Computed values

Ba-doped antipolar orthorhombic Pbca Hf0.5Zr0.5O2 with 3.12% Ba on the cation sites and 1.56% charge-compensating O vacancies on the O sites, coherent with the (001) plane of the polar phase at -1% biaxial strain, in its own most stable orientation, one SQS supercell (Zr16Hf15BaO63) / r²SCAN+rVV10 / mean Bader charge of Ba: 1.53 e / mean Bader charge of Hf: 2.72 e / mean Bader charge of Zr: 2.68 e / mean Bader charge of O: -1.35 e